barium copper sulfide (Ba2Cu7S6) (Amm2, No. 38), element: Cu, temperature: 600, vacancies: 0 by PET-MAD, by classical dynamics -> Cu diffusion activation energy Ea (defect-free crystal, universal MLIP MD) 0.27 eV